First-principles data

With PBEsol at r2SCAN's lattice, we obtain for a Mg–H defect pair ($\mathrm{Mg_{Al}}$–$\mathrm{H_{i}}$) in corundum (Al$_2$O$_3$) (charge state 0, C1 symmetry) a bond length H-O (at the defect) of 1.026 Å and a distance H···O (to the nearest acceptor that the defect's H faces) of 1.652 Å. Calculations on interstitial H next to interstitial H in rutile TiO2 [P42/mnm] (charge +2, C1 symmetry) with RPBE at r2SCAN's lattice (remark: the perfect host has unstable modes in r2SCAN) yield a bond length H-O (the shortest at the defect) of 0.984 Å, a distance H···O (to the nearest acceptor that the other of the defect's two H faces) of 2.029 Å, a bond length H-O (the 2nd shortest at the defect) of 0.985 Å and a distance H···O (to the nearest acceptor that one of the defect's two H faces) of 1.978 Å.